CuSnSb2 [I-42d] / PET-OMAD-S (machine-learned potential) (remark: without LO-TO splitting) / highest-frequency Γ mode without LO–TO splitting: 218 cm-1
tetragonal AuCuPd₆ [P4/mmm] / HSE06 (remark: without LO-TO splitting) / highest-frequency Γ mode without LO–TO splitting: 219 cm-1
hexagonal C₂SeSn₄Te [P6̄m2] / SevenNet-l3i5 (machine-learned potential) (remark: doubtful: it relaxed to a cell whose proportions differ from the given one's by over 8%; without LO-TO splitting) / highest-frequency Γ mode without LO–TO splitting: 333 cm-1
Sn2ZrO4 [P42/mbc] / r2SCAN+D3(BJ)-ATM (remark: without LO-TO splitting) / highest-frequency Γ mode without LO–TO splitting: 649 cm-1
ZrB2C [R-3m] / MACE-MPA-0 (machine-learned potential) (remark: without LO-TO splitting) / highest-frequency Γ mode without LO–TO splitting: 1365 cm-1
Ga5Au2SnSb [Imm2] / PET-OMat-S (machine-learned potential) (remark: without LO-TO splitting) / highest-frequency Γ mode without LO–TO splitting: 157 cm-1
triclinic C₁₁H₁₂FIN₄O₃ [P1] / r2SCAN+D3(BJ) (remark: without LO-TO splitting) / highest-frequency Γ mode without LO–TO splitting: 3726 cm-1
orthorhombic La₃Mg₂O₈Y [Amm2] / MACE-MPA-0 (machine-learned potential) (remark: without LO-TO splitting) / highest-frequency Γ mode without LO–TO splitting: 699 cm-1
trigonal I₂Sr₂Te [P3̄m1] / rev-vdW-DF2 (remark: without LO-TO splitting) / highest-frequency Γ mode without LO–TO splitting: 151 cm-1
monoclinic C₄Te₆ [P2₁/c] / rVV10 (remark: without LO-TO splitting) / highest-frequency Γ mode without LO–TO splitting: 1379 cm-1
tetragonal GaMn₂Ta [P4/mmm] / LDA (remark: without LO-TO splitting) / highest-frequency Γ mode without LO–TO splitting: 295 cm-1
orthorhombic Ga₂MoTi₃ [Cmmm] / PBEsol (remark: without LO-TO splitting) / highest-frequency Γ mode without LO–TO splitting: 317 cm-1
tetragonal Ca₂O₅Ti₂ [P4/mmm] / HSE06 (remark: without LO-TO splitting) / highest-frequency Γ mode without LO–TO splitting: 560 cm-1
rhombohedral AlFe₃Mg₂ [R3̄m] / LDA (remark: without LO-TO splitting) / highest-frequency Γ mode without LO–TO splitting: 437 cm-1
NaLi2AcP2 [P-3m1] / PBEsol (remark: without LO-TO splitting) / highest-frequency Γ mode without LO–TO splitting: 379 cm-1
rhombohedral Hg₃STe₃Zn [R3m] / SevenNet-0 (machine-learned potential) (remark: without LO-TO splitting) / highest-frequency Γ mode without LO–TO splitting: 255 cm-1
Gd4PtHg2Ga [Pmmm] / PBEsol (remark: without LO-TO splitting) / highest-frequency Γ mode without LO–TO splitting: 146 cm-1
orthorhombic Co₆FeNi [Cmmm] / r²SCAN (remark: without LO-TO splitting) / highest-frequency Γ mode without LO–TO splitting: 294 cm-1
rhombohedral C₅Pb₂Si₅Sn₂ [R3m] / MACE-MPA-0 (machine-learned potential) (remark: without LO-TO splitting) / highest-frequency Γ mode without LO–TO splitting: 708 cm-1
orthorhombic AlCa₈CdMg₆ [Cmmm] / SevenNet-l3i5 (machine-learned potential) (remark: without LO-TO splitting) / highest-frequency Γ mode without LO–TO splitting: 184 cm-1
monoclinic C₂N₂O₆S₂ [C2/c], at 6 GPa / rVV10 (remark: without LO-TO splitting) / highest-frequency Γ mode without LO–TO splitting: 1651 cm-1
triclinic Al₂Li₄S₅Sc₂Se₃ [P1] / PET-MAD-S 1.6+D3(BJ) (machine-learned potential) (remark: without LO-TO splitting) / highest-frequency Γ mode without LO–TO splitting: 441 cm-1
tetragonal Mn₂Ni₅Sb [I4/mmm] / SevenNet-0 (machine-learned potential) (remark: doubtful: it relaxed to a cell whose proportions differ from the given one's by over 8%; without LO-TO splitting) / highest-frequency Γ mode without LO–TO splitting: 252 cm-1
monoclinic Al₂Cu₃Ni₂Ti₃ [Pm] / EAM (force field) (remark: without LO-TO splitting) / highest-frequency Γ mode without LO–TO splitting: 301 cm-1
rhombohedral AuCa₂P [R3m] / N12 (remark: without LO-TO splitting) / highest-frequency Γ mode without LO–TO splitting: 262 cm-1
monoclinic AuBiSn [Cm] / PET-OMat-S (machine-learned potential) (remark: doubtful; without LO-TO splitting) / highest-frequency Γ mode without LO–TO splitting: 91 cm-1
tetragonal Fe₉PdPt₂ [P4/mmm] / EAM (force field) (remark: without LO-TO splitting) / highest-frequency Γ mode without LO–TO splitting: 262 cm-1
trigonal Cr₄HfZr [P3̄m1] / PBEsol (remark: without LO-TO splitting) / highest-frequency Γ mode without LO–TO splitting: 341 cm-1
orthorhombic BaCu₅Mg₅Sr [Pmmm] / PET-OMat-S (machine-learned potential) (remark: without LO-TO splitting) / highest-frequency Γ mode without LO–TO splitting: 296 cm-1
Ti5Mo4Ru [P4/mmm] / PBEsol (remark: without LO-TO splitting) / highest-frequency Γ mode without LO–TO splitting: 322 cm-1
rhombohedral Cd₃HgSTe₃ [R3m] / Stillinger-Weber (force field) (remark: without LO-TO splitting) / highest-frequency Γ mode without LO–TO splitting: 335 cm-1
NiPd3Ge4 [Pm] / SevenNet-l3i5 (machine-learned potential) (remark: without LO-TO splitting) / highest-frequency Γ mode without LO–TO splitting: 223 cm-1